crystal & space group & case & functional & remark & bond distance r_Ru–Al (bond with the largest elongation, ε$_{tensile}$ = 0%) [Å] & bond distance r_Ru–Al (bond with the largest elongation, ε$_{tensile}$ = 1%) [Å] & bond distance r_Ru–Al (bond with the largest elongation, ε$_{tensile}$ = 2.5%) [Å] & bond distance r_Ru–Al (bond with the largest elongation, ε$_{tensile}$ = 5%) [Å] & bond distance r_Ru–Al (bond with the largest elongation, ε$_{tensile}$ = 7.5%) [Å] & bond distance r_Ru–Al (bond with the largest elongation, ε$_{tensile}$ = 10%) [Å] \\
\hline
RuAl & No. 221 & [111] tensile test at a constant confining pressure of 8 GPa, other stresses relaxed, stress and strain measured from the hydrostatically compressed state & r2SCAN & run without spin, though a magnetic state lies lower at the highest stress & 2.553 & 2.578 & 2.617 & 2.680 & 2.744 & 2.808 \\